Q: What does HSE06 ΔSCF on r2SCAN geometries give for an O atom (neighbours Ga at 1.78 Å (which has 3 O), Ga at 1.90 Å (4 O), In at 2.26 Å (5 O); 2.83 Å from the defect) at an O vacancy (charge +2; the missing O was bonded to 1 In, 1 Ga and 2 Zn; nearest metals In at 2.2 Å, Ga at 2.4 Å, Zn at 2.4 Å, Zn at 2.5 Å and In at 3.6 Å) in amorphous InGaZnO4 (cooled at 270 K/ps) (remark: not checked against measurements; a learned potential made the glass; without the cell's charged background, about 0.2 eV higher per unit of positive charge)?
A: The core-level O 1s binding-energy shift (relative to its element's mean in the defect-free film) is 1.37 eV.